Computed values

crystal  system  functional  remark  log10 of the net rate per site in s⁻¹ at 150 °C, ignoring competing reactions  log10 of the net rate per site in s⁻¹ at 250 °C, ignoring competing reactions  log10 of the net rate per site in s⁻¹ at 350 °C, ignoring competing reactions  log10 of the net rate per site in s⁻¹ at 450 °C, ignoring competing reactions
methylated a-SiO₂ (SiOCH model) with 2.8 Si-CH₃ and 1.4 OH per nm²  reaction O-H* + MoF6 → O-MoF5* + HF, cell footprint 1.45 nm², gas pressure set to 10 Pa  transition-state theory on HSE06-D3(BJ)//r2SCAN+rVV10  r2SCAN+rVV10 missed its lab check on sticking probabilities; one patch of a glass that a learned potential made; the slab may have a lower form  -5.7  -4.7  -4.1  -3.5